We ran transition-state theory on rev-vdW-DF2//r2SCAN+rVV10 on tetrakis(dimethylamido)hafnium adsorbed on a full inhibitor layer of imidazole (bound by imidazole + OH* → C3H3N2* + H2O; 3.3 per nm²), less one molecule per cell, on amorphous HfO2 with 6.7 OH per nm² (1.19 nm² cell, gas at 10 Pa) (remark: not checked against measurements; a better pose may have been missed; one patch of a glass that a learned potential made; with estimated vibrations) and found that its log10 of the equilibrium site occupancy (fraction of sites) by the intact molecule at 250 °C, neglecting reactions is -5.9.
We ran HSE06-D3(BJ)//r2SCAN+rVV10 on the reaction AlH3(NMe3) → AlH3* + NMe3 (AlH3(NMe3) = trihydrido(trimethylamine)aluminium) on amorphous SiO2 with 4.1 OH per nm² (1.45 nm² cell) (remark: not checked against measurements; one patch of a glass that a learned potential made; the slab has a lower form) and found that its E(adsorbed products) − E(separated reactants) is -0.42 eV, its reaction energy including product desorption, relative to the separated reactants is 0.19 eV and its ΔE_des (gaseous product) is 0.62 eV.
We ran transition-state theory on optB88-vdW//r2SCAN+rVV10 on Mo(CO)6 adsorbed on a full inhibitor layer of butylamine (bound by BuNH2 → C4H10N* + ½ H2; 5.6 per nm²), less one molecule per cell, on bare TiN(100) surface (surface cell area 1.78 nm², p = 10 Pa) (remark: not checked against measurements; the adsorbed precursor has a lower state, perhaps behind a barrier; with estimated vibrations) and found that its log10 of the equilibrium site occupancy (fraction of sites) by the intact molecule at 250 °C, neglecting reactions is -10.2.
When the reaction [C6H6N]* + MoCl5 → Cl* + [C6H6N]MoCl4* at a full inhibitor layer of aniline (bound by aniline → C6H6N* + ½ H2; 3.3 per nm²) on bare Ru(10-10) surface (cell footprint 0.92 nm²) is calculated with r2SCAN+rVV10 (remark: its electronic state is in doubt; r2SCAN+rVV10's magnetism here may be an artefact), the length of the reacting Mo–N bond in the transition-state structure is 2.93 Å, the length of the reacting Mo–Cl bond in the transition-state structure is 2.41 Å, the length of the reacting Cl–Ru bond in the transition-state structure is 3.57 Å and the length of the reacting N–Ru bond in the transition-state structure is 2.06 Å.